According to r²SCAN, tetragonal AlGaHgSe4 (#82) has a volume of 26 Å³/atom.

According to vdW-DF3-opt1, rhombohedral SnPb2Br6 (#166) has an energy of formation of -1.1 eV/atom.

According to PBEsol, tetragonal PbBaCl4 (#123) has an elastic Debye temperature of 178.0 K.

According to PBEsol, cubic ordered V3Ge0.5Sn0.5 (#200) has a Poisson's ratio (Hill average) of 0.382, a longitudinal speed of sound in a polycrystal of 5.804 km/s, a transverse speed of sound in a polycrystal of 2.537 km/s and an elastic Debye temperature of 355.1 K.

According to PBEsol+DMFT, cubic ordered TaW0.5Mo0.5 (#216) has a theoretical band gap of 0.0 eV.

According to MGGAC, cubic ordered RuGa0.5Al0.5 (#225) (using the Co2GaAl cell parameters) has a density of states within about 0.2 eV of the Fermi level of 0.634 states/eV per atom and a mean Fermi velocity of 6.079 10⁵ m/s.

At the r²SCAN level, TiTaNi2Si2 (Amm2) shows a volume of 14 Å³/atom.

According to PBEsol, trigonal Zn5HgS6 (#156) has an elastic Debye temperature of 300.8 K.

According to HSE06, In2Ga4AsP3Sb2 (C2) has an energy of formation of -0.3 eV/atom.

According to r2SCAN+rVV10, WMo3Se4Te4 (P3m1) has a volume of 23 Å³/atom.

At the PET-OMat-S+D3(BJ) (machine-learned potential) level, monoclinic CdPbBr2I2 (#12) (under +1.12% shear between [010] and [001]) (remark: without LO-TO splitting) shows a top optical phonon of 133 cm-1.

At the DD-r2SCANH level, PH4Br (P4/nmm) (+1.5% shear strain between [100] and [001]) shows a theoretical band gap of 6.5 eV.